{"compound": "InGaAl2B2Sb6", "space_group": "P1", "method": "WC", "remark": "doubtful: it includes the strain energy of another functional's geometry", "formation energy referenced to the Cm phases of GaAlBSb3 and InAlBSb3 [meV per atom]": 1.597}